Formula; System; Functional; Remark; Nuclear quadrupole coupling constant C_Q of ¹⁷O [MHz]
reduced-density amorphous InGaZnO4 (ρ = 5.53 g cm⁻³); "O atom (bonded to 4 In; 3.97 Å from the defect) at interstitial H (charge +1; as a hydroxyl; nearest metals Ga at 2.4 Å, In at 2.7 Å, Ga at 2.8 Å, Zn at 2.9 Å and In at 3.5 Å)"; LAK on r²SCAN geometries; "such values missed their lab check; a learned potential made the glass"; 2.01